{"compound": "hydroxylated m-ZrO2(-111) with 4.5 bridging OH/nm²", "system": "band of the rock of CH3 bonded to Si (mixed with the antisymmetric Si-C stretch of CH3 bonded to Si; the 2nd highest in wavenumber of 3 such; 2 modes per cell) at the reacting site after the step O-H* + SiMe3(NMe2) → O-SiMe3* + HNMe2, supercell cross-section 1.3 nm²", "method": "r²SCAN+rVV10", "remark": "such values missed their lab check in r2SCAN+rVV10; the product may have lower forms", "lower end of the band's harmonic frequency range [cm⁻¹]": 750, "highest harmonic frequency in the band [cm⁻¹]": 763}
{"compound": "AlN(0001) with NH2 and NH3 coadsorbed in a 3:1 ratio and occupying all top-layer Al sites", "system": "band of the Al-N stretch of NH2 bonded to Al (mixed with the motion of the slab's own bonds; wag of NH2 bonded to Al; the lower in wavenumber of 2 such; 11 modes per cell), supercell cross-section 1.0 nm²", "method": "r²SCAN+rVV10", "remark": "the slab has an unscreened polarization field", "lower end of the band's harmonic frequency range [cm⁻¹]": 639, "highest harmonic frequency in the band [cm⁻¹]": 681, "vibrational wavenumber (harmonic, probing field normal to the surface) [cm⁻¹]": 678, "ν̃_harm for in-plane polarised light [cm⁻¹]": 651}
{"compound": "hydroxylated m-HfO2(-111) with 2.3 terminal and 2.3 bridging OH groups per nm²", "system": "band of the torsion of OH bonded to Hf (3 modes per cell), supercell cross-section 1.3 nm²", "method": "r²SCAN+rVV10", "remark": "such values missed their lab check in r2SCAN+rVV10", "lower end of the band's harmonic frequency range [cm⁻¹]": 527, "highest harmonic frequency in the band [cm⁻¹]": 533}
{"compound": "β-Si3N4(0001) with 6.0 NH2 and 6.0 NH per nm²", "system": "band of the antisymmetric C-H stretch of CH3 bonded to Si (4 modes per cell) at the reacting site after the step N-H* + SiMe3Cl → N-SiMe2Cl* + CH4, 1.5 nm² cell", "method": "r²SCAN+rVV10", "remark": "such values missed their lab check in r2SCAN+rVV10; the product may have lower forms", "lower end of the band's harmonic frequency range [cm⁻¹]": 3094, "highest harmonic frequency in the band [cm⁻¹]": 3115}
{"compound": "clean AlAs(110)", "system": "band of the rock of CH3 bonded to C (the 2nd highest in wavenumber of 3 such; 2 modes per cell) at the reacting site after the step AsH2C(CH3)3(g) → AsHC(CH3)3* + H* (at two bonded surface atoms (bare Al and bare As)), supercell cross-section 1.4 nm²", "method": "r²SCAN+rVV10", "remark": "the product may have lower forms", "lower end of the band's harmonic frequency range [cm⁻¹]": 1033, "highest harmonic frequency in the band [cm⁻¹]": 1040}
{"compound": "amorphous SiO2 with 4.1 OH per nm²", "system": "band of the rock of CH3 bonded to N (mixed with the N-C stretch of CH2 bonded to C and N; rock of CH3 bonded to C; the higher in wavenumber of 2 such; 2 modes per cell) at the reacting site after the step O-H* + Hf(NEtMe)4 → O-Hf(NEtMe)3* + HNEtMe, 1.5 nm² cell", "method": "r²SCAN+rVV10", "remark": "such values missed their lab check in r2SCAN+rVV10; one small patch, and a learned potential made the glass; the product may have lower forms", "lower end of the band's harmonic frequency range [cm⁻¹]": 1222, "highest harmonic frequency in the band [cm⁻¹]": 1245}
{"compound": "(2×1)-reconstructed Si(100) surface with each dimer atom capped by a single H", "system": "band of the Hf-N stretch of N bonded to two C and Hf (mixed with the rock of CH3 bonded to C; skeletal bend at N bonded to two C and Hf; 3 modes per cell) at the reacting site after the step Si-H* + Hf(NEtMe)4 → Si-Hf(NEtMe)3* + HNEtMe, supercell cross-section 1.2 nm²", "method": "r²SCAN+rVV10", "remark": "the product may have lower forms", "lower end of the band's harmonic frequency range [cm⁻¹]": 573, "highest harmonic frequency in the band [cm⁻¹]": 583}
{"compound": "α-Al2O3(0001) (hydroxylated, bridging OH: 15.3 nm⁻²)", "system": "band of the bend of OH bonded to two Al (2 modes per cell) at the reacting site after the step O-H* + SiH2Cl2 → O-SiH2Cl* + HCl, supercell cross-section 1.4 nm²", "method": "r²SCAN+rVV10", "remark": "such values missed their lab check in r2SCAN+rVV10; the product may have lower forms; less sure, as it couples to atoms that were held", "lower end of the band's harmonic frequency range [cm⁻¹]": 853, "highest harmonic frequency in the band [cm⁻¹]": 861, "vibrational wavenumber (harmonic, probing field normal to the surface) [cm⁻¹]": 859, "ν̃_harm for in-plane polarised light [cm⁻¹]": 853}